Al1 As1 Ge1 Sr2 (No. 11) was studied in HSE06, where its theoretical minimum direct energy gap equals 0.937 eV.
The (001) surface of marrite (AgPbAsS3) (t_film = 7.2 Å) was studied in r²SCAN, where its theoretical minimum direct energy gap equals 1.647 eV.
The (11-20) surface of ZnInAsTe (R3m) (4.3 Å film) was studied in HSEsol+SOC, where its theoretical minimum direct energy gap equals 2.472 eV.
The (110) surface of MgZnTe2 (I-42d) (15.5 Å film) was studied in HSE06, where its theoretical minimum direct energy gap equals 2.887 eV.
The (010) surface of Y2Te3 (Fddd) (12.1 Å film) was studied in HISS, where its theoretical minimum direct energy gap equals 1.785 eV.
The (010) surface of Ge5S2Se2Te (Cm) (3.9 Å film) was studied in HISS+SOC, where its theoretical minimum direct energy gap equals 1.720 eV.
corundum-type Ga2O3 was studied in HSE06, where its theoretical minimum direct energy gap equals 4.886 eV. In experiments on it, the smallest direct gap is 5.3 eV (α (corundum)).
Within r²SCAN, a H6 K2 Ni1 Pd1(11-20) slab (No. 164) (t_film = 5.6 Å) is found to have a theoretical minimum direct energy gap of 0.495 eV.
Within HISS, the (110) surface of K3NbSe2Te2 (Fmm2) (20.2 Å film) is found to have a theoretical minimum direct energy gap of 2.327 eV.
Within LAK, an Au1 Cu1 F6(11-20) slab (No. 148) (t_film = 10.6 Å) is found to have a theoretical minimum direct energy gap of 0.358 eV.
Within HSE12+SOC, a Br3 Cs1 Pd1(010) slab (No. 12) (t_film = 10.7 Å) is found to have a theoretical minimum direct energy gap of 3.313 eV.
a Rb1 Sc1 Te2(11-20) slab (No. 194) (t_film = 6.4 Å) was studied in HISS+SOC, where its theoretical minimum direct energy gap equals 1.961 eV.
A (010) surface slab of As1 Mg1 P1 Si1 (~8 Å thick ({110} of the parent tetragonal lattice), outermost As replaced by Sb) was studied in HSE06, where its theoretical minimum direct energy gap equals 1.424 eV.
Within HISS+SOC, an ultrathin sheet of Mg1 O3 Sn2 (No. 25) (number of layers: 1) is found to have a theoretical minimum direct energy gap of 3.727 eV.
Within HSE06, a Cs1 Ir1 S2(11-20) slab (No. 194) (t_film = 7.5 Å) is found to have a theoretical minimum direct energy gap of 1.514 eV.
an Al2 Sr1 Te4(100) slab (No. 97) (t_film = 12.3 Å) was studied in r²SCAN, where its theoretical minimum direct energy gap equals 2.209 eV.